Simulation summary

zinc-blende indium(III) arsenide (No. 216), substitutional potassium impurity at the indium site (K_In) by hybrid DFT (HSE06) (remark: a further charge may be stable; this method missed its lab check) => only stable charge state 0.00 e
reaction 3 Rh(acac)(CO)2(g) + 8 SiH3Cl(g) → Rh3Si4(s) + 3 CH3CCH(g) + 4 SiCl2(g) + 3 CH2CO(g) + 6 CO(g) + 21/2 H2(g) + 3 H2O(g), acac: acetylacetonate by optB88-vdW//rev-vdW-DF2 (remark: this method missed its lab check, putting depositions too far uphill) => ZPE-uncorrected reaction energy (electronic energies only) 13.65 eV, free energy change of the reaction at 200 °C, 1 bar of each gas -0.01 eV, free energy change of the reaction at 300 °C, 1 bar of each gas -2.58 eV, free energy change of the reaction at 400 °C, 1 bar of each gas -5.14 eV
aqueous reaction CH3C(O)OOH + H16GeSi9 (SMILES [SiH2]1[SiH]2[SiH2][SiH]3[SiH2][SiH]1[SiH2][GeH]([SiH2]2)[SiH2]3) → CH3COOH + H16GeOSi9 (SMILES [O]1[SiH2][SiH]2[SiH2][SiH]3[SiH2][SiH]([SiH2]2)[SiH2][GeH]1[SiH2]3), 1 M undissociated species in pure water, implicit solvent only by PBE0-D3(BJ)/SMD//B3LYP-D4 (remark: checked against only a few measurements) => ΔG_rxn at 25 °C -374.7 kJ/mol
initially bare a-HfO₂ with 10.0 HBr adsorbed per nm², removal of one surface atom as HfBr4(g), cell area 1.20 nm² by rev-vdW-DF2//r2SCAN+rVV10 (remark: not checked against measurements; a rebuilt layer, which a real surface needn't reach; an upper bound; one patch of a glass that a learned potential made) => ΔE_removal at the most favorable site found, with any ligands drawn from the surface 1.35 eV
interstitial Cl in amorphous In-Ga-Zn oxide (In:Ga:Zn = 3:1:1), at a site where it rests at charge -1 as a chloride ion, with Cl bonded to In at 2.60 Å, In at 2.65 Å, In at 2.85 Å, Fermi level at the conduction band minimum, against ½Cl2 by HSE06 (relaxed in HSE06) (remark: a learned potential made the glass; not checked against measurements; one site in one model) => defect formation energy E^f[X^q] for q = -1 -0.63 eV
α-aluminium oxide, substitutional mercury impurity at the aluminum site (Hg_Al), ground-state structure at each charge state q by DD-r2SCAN (remark: the supercell may bias an open shell's anisotropy; not checked against measurements) => strain derivative of the defect formation energy, dE_f/dε, for biaxial tension in the (001) plane, q = +1, E_F at the VBM -244 meV/%, first derivative of the defect formation energy with respect to tensile strain, [100] uniaxial stress, q = +1, Fermi level pinned at the top of the valence band -86 meV/%
Tc–Sn pair (neutral atoms, isolated), state: lowest found, energy reference: free atoms by scalar-relativistic Hartree-Fock (remark: not checked against measurements) => two-body interaction energy at 0.35 Å separation 8455.2 eV, two-body interaction energy at 0.4 Å separation 5804.5 eV, two-body interaction energy at 0.45 Å separation 4166.5 eV, two-body interaction energy at 0.5 Å separation 3092.2 eV, two-body interaction energy at 0.6 Å separation 1779.2 eV, two-body interaction energy at 0.7 Å separation 1028.5 eV
4-atom gold cluster on the bare (0001) face of β-Si₃N₄, without surface reaction by r2SCAN+rVV10 (remark: this method missed its lab check; the surface is metastable, as it has a lower form; the flat form isn't level) => energy of the heaped or upright form less the flat-lying form -0.18 eV
ZrO₂ (amorphous), reaction Zr-O + HCl → Zr-Cl + H-O of one molecule with one Zr-O bond, one site chosen for a low-lying TS, d(Zr–O) = 2 Å, ∠Zr–O–Zr = 146°, 6 O on the attacked Zr, 2 Zr on the leaving O by PBE0-D3(BJ) on r2SCAN+rVV10 geometries (remark: the same calculation in r2SCAN+rVV10 missed its lab check on reaction energies; a learned potential made the glass; other bonds change too; the search is unsure in glasses with a metal; the molecule falls apart with next to no barrier; the attacked bond doesn't fully break) => ΔE_rxn (vs. free molecule + empty glass, negative = favourable) -0.56 eV
La_Si substitution in the Ru(0001)/amorphous SiO₂/Ru(0001) sandwich containing 1.1 extra O per nm², site in the amorphous SiO₂ film with 4 O bonds, 9.6 Å from the electrode's outermost plane at interface 1, 10.5×10¹³ cm⁻² by DFT (r2SCAN) (remark: one site in one model) => formal charge state of the defect at the electrode's E_F -1 e, number of electrons the electrode gains from the defect, from Bader analysis -0.54, Bader effective charge of the La atom (negative = electrons gained) 2.16 e, closest-neighbor bond length of the La atom, to O 2.16 angstrom
single Pd adatom on the W(211) surface by RPBE (remark: the same calculation in r2SCAN+rVV10 missed its lab check on metal adatoms) => adsorption energy relative to the free atom (negative = bound) -4.136 eV
O_i in a-In-Ga-Zn-O (In:Ga:Zn = 2:1:2), at a site where it rests at charge 0 as a peroxide ion, with O bonded to Ga at 1.93 Å, In at 2.32 Å, In at 2.50 Å, and O bonded to Ga at 1.99 Å, Zn at 2.05 Å by DFT (r2SCAN) (remark: a learned potential made the glass; not checked against measurements, and a related check on crystals missed; one site in one model; includes a lasting rearrangement of the glass) => (0/-2) defect level above the top of the valence band 0.61 eV
F⁻ formation from gaseous PtF₂ by electron-induced ion-pair dissociation, leaving PtF⁺ by ωB97M-V//ωB97X-D3(BJ) (remark: not checked against measurements; a ground state's spin is unsure) => thermochemical reaction threshold ΔE(0 K) 10.90 eV
perovskite SrTiO3 with 1 Mg for Ti and 2 Nb for Ti in 8 formula units, lowest arrangement found, stress-free, space group P1, pseudocubic axes a ≤ b ≤ c, single domain at 0 K and fixed strain by DFT-LDA (remark: the same calculation in r2SCAN+rVV10 missed its lab check; functionals disagree over twofold along one direction; the cell is polar, so this may be a frozen ferroelectric's response; omits the quantum motion that keeps real SrTiO3 non-polar) => lowest principal static dielectric constant 68.7, second-largest principal static dielectric constant 298, static dielectric constant κ along the highest-permittivity principal axis 327
amorphous In-Ga-Zn-O (In:Ga:Zn = 1:2:1), O atom (bonded to 3 Ga at 1.85 to 2.03 Å), no defects, quench #1 by r2SCAN with semicore states (remark: such values missed their lab check; a learned potential made the glass) => oxygen-17 quadrupolar coupling C_Q 5.10 MHz
polar orthorhombic (Pca21) Hf₀.₅Zr₀.₅O₂ with Ba on 6.25% of the cation sites and compensating vacancies on 3.12% of the O sites, (111) film, +2% biaxial strain, Hf₁₅Zr₁₅Ba₂O₆₂ SQS cell, single domain, axis 1 = long axis, axis 3 ∥ P (fluorite reference) by DFT-LDA (remark: not checked against measurements; the polar phase is strongly distorted; functionals disagree widely) => piezoelectric stress coefficient e33 -1.53 C m⁻²
gas-phase ion-pair formation e⁻ + TiEtCl → TiCl⁻ + C2H5⁺ + e⁻ by ωB97M-V//ωB97X-D3(BJ) (remark: not checked against measurements) => thermochemical reaction threshold ΔE(0 K) 9.37 eV
an extra Cu atom in amorphous Ga2O3, charge +1, mean over cells' lowest sites by DFT (r2SCAN) (remark: this method missed its lab check; a learned potential made the glass) => distance from Cu to its nearest neighbor 1.79 angstrom
cleavage of the Si–O bond by aqueous F⁻ in the Si(OSiH₃)(OH)₂-OSiH₃ cluster model of SiO₂, microsolvated by 3 extra waters, 1 mol/L etchant, associative route by DLPNO-CCSD(T)/CBS//B3LYP-D4 plus ωB97M-V/SMD solvation (remark: this method missed its lab check) => ΔG of the reactant complex vs. separated reactants (25 °C) 24.8 kJ/mol, first transition-state free energy referenced to the reactants at infinite separation (silicon–fluorine bond formation, 25 °C) 42.5 kJ/mol, ΔG of the adduct intermediate with respect to the separate reactants at 25 °C 30.1 kJ/mol, ΔG of TS2 vs. separated reactants (Si–O cleavage, 25 °C) 72.0 kJ/mol, Gibbs free energy of the product complex relative to the separated reactants at 25 °C 39.2 kJ/mol
densified a-SiO₂, reaction Si-O + HF → Si-F + H-O of one molecule with one Si-O bond, post-reaction structure for one scissile bond (1.65 Å, chosen for a low TS), attacked Si center bound to 4 O, leaving-group O to 2 Si at 123° to the scissile bond by r2SCAN+rVV10 (remark: the glass is a bond-switching model) => distance between the attacked Si and the leaving O 2.63 angstrom, separation between the Si under attack and the incoming molecule's F 1.59 angstrom, F–H distance (F from the molecule, H the transferred atom) 2.56 angstrom, O(leaving)–H(transferred) distance 0.97 angstrom
gaseous GeMe3(acac), name: (acetylacetonato)trimethylgermane by binary-encounter-Bethe (BEB) theory on Hartree-Fock orbitals with an ωB97M-V threshold (remark: not checked against measurements) => peak electron-impact TICS 25.7 Å², electron kinetic energy at the ionisation cross-section peak (E_peak) 78 eV
theta-copper dialuminide (No. 140), substitutional magnesium impurity at the copper site (Mg_Cu) by DFT (PBEsol) (remark: not checked against measurements) => relaxation volume ΔV_rel 12.4 Å³, strain derivative of the formation energy under tensile biaxial strain in the (001) plane -97 meV/%, strain derivative of the defect formation energy under uniaxial tension along [100] -32 meV/%
rutile TiO2 with 1 Al for Ti and 1 interstitial H in 8 formula units, lowest arrangement found, (101) film clamped to the lattice of SnO2, space group P1, the ideal rutile cell's axes, single domain at 0 K and fixed strain by r2SCAN+rVV10 with PBEsol's Born charges and ε∞ (remark: this method missed its lab check; for one orientation of the dopants; the cell is polar, so this may be a frozen ferroelectric's response; r2SCAN+rVV10 missed a lab check of how strain shifts anatase's soft mode; undoped rutile TiO2 comes out much too soft) => through-thickness polarization induced by a 1 MV/cm field (polarity with the stronger response) 6.35 μC/cm², out-of-plane energy storage density at 1 MV/cm (softer polarity) 3.17 J/cm³
Si (Fd-3m), cleavage on the (100) plane by DFT (r2SCAN) (remark: this method missed its lab check; leaves out plastic flow and lattice trapping) => Griffith fracture toughness K_Ic (min. over crack front orientations) 0.70 MPa m^0.5, maximum Griffith mode-I fracture toughness over crack-front directions 0.71 MPa m^0.5
GaN(10-10) with each surface Ga terminated by one F and each surface N by one H, etch step *NH + HCl(g) → Cl (on 1 Ga) + *NH-H (HCl splitting its H-Cl bond), in-plane cell area of 0.99 nm² by r2SCAN+rVV10 => zero-point energy correction to the barrier relative to the adsorbed reactant -0.06 eV, vibrational zero-point correction to the saddle-point energy relative to the infinitely separated reactants -0.02 eV, vibrational zero-point correction to ΔE_ads of the unreacted molecule 0.04 eV, ZPE correction to the reaction energy (separated reactants → product) 0.16 eV
bare Cu(111) surface, reaction HfCp(NMe2)3 → Hf(C5H5)(NMe2)2* + NMe2* (HfCp(NMe2)3 = (cyclopentadienyl)tris(dimethylamido)hafnium) at a full inhibitor layer of HCOOH (bound by HCOOH → CHO2* + ½ H2; 6.7 per nm²), less one molecule per cell,, supercell area of 1.48 nm² by r2SCAN+rVV10 (remark: not checked against measurements; the inhibitors move aside, over an unknown barrier) => E_TS relative to the separated reactants -0.44 eV, activation energy from the adsorbed state 0.52 eV, inhibitor-induced shift in transition-state energy (inhibited minus uninhibited surface, each at its best site) 0.33 eV, reaction energy from the separated reactants to the adsorbed products -1.59 eV
the gas-phase ligand exchange SiH3N(CH3)2 + Zn(C2H5)2 → SiH3CH2CH3 + Zn(N(CH3)2)(C2H5) by transition-state theory with Eckart tunneling on PW6B95-D3(BJ)//ωB97X-D3(BJ) (remark: not checked against measurements) => log10 of the high-pressure-limit rate constant (cm³ molecule⁻¹ s⁻¹) at 100 °C -25.8, log10 of the high-pressure-limit rate constant (cm³ molecule⁻¹ s⁻¹) at 200 °C -23.8, log10 of the high-pressure-limit rate constant (cm³ molecule⁻¹ s⁻¹) at 300 °C -22.5, log10 of the high-pressure-limit rate constant (cm³ molecule⁻¹ s⁻¹) at 400 °C -21.5
Al (aluminium) (No. 225), migration of the hydrogen interstitial, path: the lowest for long-range travel by DFT (PBEsol) (remark: a rival form or path lies close; this method missed its lab check) => ΔV_m (> 0 if the migration barrier rises under compression) 0.4 Å³, lowest slope of migration energy vs. tensile biaxial strain in the (111) plane among hop orientations -18 meV/%, dE_m/dε for in-plane biaxial strain, (111) plane (ε > 0 in tension, max. over orientations) 3 meV/%, strain coefficient of the migration energy under uniaxial tension along [100] -1 meV/%
P42/nmc-phase Hf₀.₅Zr₀.₅O₂ with 3.12% Ca cation substitution, charge-compensated by vacancies on 1.56% of O sites, plus uncompensated vacancies on another 1.56% of O sites, zero stress, one Zr₁₆Hf₁₅CaO₆₂ special quasirandom structure (SQS) by r2SCAN+rVV10 => mean net Bader charge of Ca 1.58 e, mean net Bader charge of Hf 2.73 e, mean net Bader charge of Zr 2.62 e, mean net Bader charge of O -1.36 e
aqueous reaction Si(NHSiH₃)F₂-NHSiH₃ + OH⁻ (Si–N scission, SiN_x cluster model), microsolvated by 3 extra waters, 1 mol/L etchant, associative route by r2SCAN-D4/SMD//B3LYP-D4 (remark: this method missed its lab check; in ωB97M-V/SMD it lies below a neighboring minimum, so is no barrier from that side) => Gibbs free energy change from the isolated reactants to the third transition state (coupled Si-N cleavage and H transfer) at 25 °C -10.2 kJ/mol
ZnO (P63mc) with Ge on 6.25% of the Zn sites (2.6×10²¹ cm⁻³), periodic array of neutral dopants, at the undoped r2SCAN lattice, no spin-orbit coupling by DFT (r2SCAN) (remark: not checked against measurements) => change in energy with doping of the lowest level arising from valence band edge splitting -0.451 eV, Bloch spectral weight of the lowest level of the split VBM 9 %, doping-induced shift of the second-lowest sublevel of the split valence band edge 0.144 eV, share of the valence-band-edge spectral weight in the second-lowest split level 63 %
the reaction CO2* → CO* + O* on Al/Ni-terminated NiAl(110) by harmonic transition-state theory on RPBE//rev-vdW-DF2 => log10 of the reverse rate constant in s⁻¹ at 300 °C, per site at unit coverages 0.9, log10 of the reaction probability per gas-surface collision at 300 °C -9.6